Calculated properties

In4ZrSc5 [P4/mmm] by r2SCAN -> reflectance (450 nm) 50 %, reflectance (550 nm) 48 %, reflectance (633 nm) 47 %, reflectance (650 nm) 47 %
IrCeGeH [P-6m2] by r2SCAN -> reflectance (450 nm) 49 %, reflectance (550 nm) 50 %, reflectance (633 nm) 60 %, reflectance (650 nm) 60 %
Al3Pt2Mg2 [C2/m] by r2SCAN -> reflectance (450 nm) 53 %, reflectance (550 nm) 56 %, reflectance (633 nm) 59 %, reflectance (650 nm) 59 %
Ti10Ga3As3 [P-62m] by r2SCAN -> reflectance (450 nm) 44 %, reflectance (550 nm) 56 %, reflectance (633 nm) 54 %, reflectance (650 nm) 54 %
Ga2Yb [P6/mmm] by r2SCAN -> reflectance (450 nm) 58 %, reflectance (550 nm) 59 %, reflectance (633 nm) 51 %, reflectance (650 nm) 49 %
AlZnCa2 [P4/mmm] by r2SCAN -> reflectance (450 nm) 59 %, reflectance (550 nm) 56 %, reflectance (633 nm) 52 %, reflectance (650 nm) 53 %
BiInAu2 [R-3m] by r2SCAN -> reflectance (450 nm) 78 %, reflectance (550 nm) 78 %, reflectance (633 nm) 82 %, reflectance (650 nm) 82 %
Zn3Pt4Ta [P4/mmm] by r2SCAN -> reflectance (450 nm) 54 %, reflectance (550 nm) 58 %, reflectance (633 nm) 63 %, reflectance (650 nm) 65 %